revTPSS predicts that MgZrNi4 [F-43m] has a volume of 13.0 Å³/atom.